Task: estimate the PBEsol on HSE06 geometries result for Be incorporated on the C sublattice in 4H-carborundum (4H, +1 charge state, spin-3/2, quasi-cubic (k) C site, C3v point symmetry) (remark: such values missed their lab check; this charge is never the stable one; not corrected for spin contamination; values under 150 MHz may be the supercell's).
Answer: DSS -52 MHz and absolute value of the rhombic ZFS parameter E (spin-spin part) 0.00 MHz